At the RPBE level, Ti substituting for Ir at the Σ3 (112)[1-10] symmetric tilt grain boundary in CsCl-type IrAl (one solute atom per 0.88 nm²) (remark: not checked against measurements) shows a segregation energy from a substitutional site in bulk IrAl (negative if bound) (most stable site) of -0.50 eV.